Calculated properties

## AlAs, oxygen interstitial (O_i), neutral
PBEsol results
remark: from a small supercell, whose images affect the defect strongly; rough, as an atom is too loosely held to be harmonic
O–Al stretching force constant for the nearest Al atom: 20.2 eV/Å²
O–As stretching force constant for the nearest As atom: 19.9 eV/Å²
radial O–As force constant kr (2nd closest neighbouring As atom): 1.5 eV/Å²
radial O–Al force constant kr (2nd closest neighbouring Al atom): 0.1 eV/Å²
spring constant for stretching between oxygen and the 3rd closest aluminum atom: 0.3 eV/Å²